Calculated properties

Formula & System & Method & Remark & Zero-point correction to the activation barrier [eV] \\
\hline
α-cristobalite SiO2(101) with 4.9 single silanols per nm² & reaction O-H* + O-Sn(NMe2)3* → (O)2Sn(NMe2)2* + HNMe2 (later ligand exchange; following O-H* + Sn(NMe2)4 → O-Sn(NMe2)3* + HNMe2; the grafted Sn is bonded to one O of the surface), 1.63 nm² cell & r²SCAN+rVV10 & the saddle covers only a later part of the step & 0.07 \\